DFT results

Q: What does RPBE give for F diffusion along the coincidence interface of Ru(0001) with Si-terminated 3C-SiC(111) (surface cell ratio 4:3, misorientation 30°, ε1 = 1.4% and ε2 = 1.4% in SiC) (remark: the same calculation in r2SCAN missed its lab check; an idealized interface)?
A: The energy of substitutional F relative to the lowest-energy F configuration there is 0.00 eV and the relative stability of the F interstitial (energy above the lowest-energy F state there) is 0.98 eV.